When AlScGe (Cmcm, #63) is calculated with r2SCAN, the heat of formation is -0.64 eV per atom. We ran r2SCAN on Sc2SeO6 (P2_12_12_1, #19) and found that its heat of formation is -2.43 eV per atom. We ran r2SCAN+rVV10 on AgZn2AlTe4 (I-42m) and found that its heat of formation is -0.46 eV per atom. When NbI4 (Cmc21) is calculated with r2SCAN+rVV10, the heat of formation is -0.57 eV per atom. As measured, it has a formation enthalpy of -260 kJ/mol. We ran r2SCANh on Ni3CuO6 (P-1, #2) and found that its heat of formation is -0.98 eV per atom. We ran HSE06 on InCd2CuS4 (Cm, #8) and found that its heat of formation is -0.67 eV per atom. We ran r2SCAN on TaCsB2O6 (Pmn2_1, #31) and found that its heat of formation is -2.79 eV per atom. We ran r2SCAN on Mo2VTi2 (R-3m, #166) and found that its heat of formation is -0.07 eV per atom. We ran r2SCAN on TiGeO4 (I4_1/amd, #141) and found that its heat of formation is -2.41 eV per atom. We ran HSE06 on ZnAg2GeS4 (Pc, #7) and found that its heat of formation is -0.50 eV per atom. In experiments on ZnAg2GeS4 (phase not stated), the formation enthalpy is -449.2 kJ/mol, or -0.582 eV/atom (298 K). We ran PBE0 on cubic PbZrO3 (Pm-3m) and found that its heat of formation is -2.50 eV per atom. When tetragonal Cu2S is calculated with B3LYP, the heat of formation is -0.28 eV per atom. Measurements on Cu2S (α) find a formation enthalpy of -79.5 kJ/mol (298.15 K). When L21 AlVCo2 is calculated with r2SCAN, the heat of formation is -0.44 eV per atom. We ran r2SCAN on TiMoN2 (Pmmn) and found that its heat of formation is -1.19 eV per atom. When Sn3AuCa3 (C2/m, #12) is calculated with r2SCAN, the heat of formation is -0.77 eV per atom. We ran r2SCAN0 on Sr2Si3O8 (P2_1/c, #14) and found that its heat of formation is -3.25 eV per atom. We ran r2SCAN on Ni7Sr3N4 (Immm, #71) and found that its heat of formation is -0.38 eV per atom. When TaCuO3 (C2/m, #12) is calculated with r2SCAN, the heat of formation is -2.28 eV per atom. We ran r2SCAN on NbTi3N4 (Pm-3m, #221) and found that its heat of formation is -1.73 eV per atom. When Ta2MgO6 (Pnma, #62) is calculated with HSEsol, the heat of formation is -2.98 eV per atom. When Co3Fe2Mn (P-3m1, #164) is calculated with r2SCAN, the heat of formation is -0.23 eV per atom. When Nb4SrK3O12 (Im-3m, #229) is calculated with r2SCAN, the heat of formation is -2.89 eV per atom. We ran HSE06 on LuSbO4 (P2_1/c, #14) and found that its heat of formation is -2.43 eV per atom. When RhLa2Br2 (P-3m1, #164) is calculated with r2SCAN+D4, the heat of formation is -1.54 eV per atom. When γ-TiH (P4_2/mmc, #131) is calculated with r2SCAN, the heat of formation is -0.42 eV per atom. When PdSr (Pm-3m, #221) is calculated with r2SCAN, the heat of formation is -0.53 eV per atom. When NbCu2KSe4 (Ama2, #40) is calculated with r2SCAN, the heat of formation is -0.87 eV per atom. When antiperovskite ZnMn3N is calculated with r2SCAN, the heat of formation is -0.36 eV per atom. When Ga2Ti6N (P-3m1, #164) is calculated with r2SCAN, the heat of formation is -0.78 eV per atom. We ran r2SCAN on SrAlSiN3 (Cc) and found that its heat of formation is -1.47 eV per atom. When TbOF (P2_1/c, #14) is calculated with r2SCAN+rVV10, the heat of formation is -4.27 eV per atom. We ran HSE06 on half-Heusler ErNiBi (F-43m) and found that its heat of formation is -0.85 eV per atom.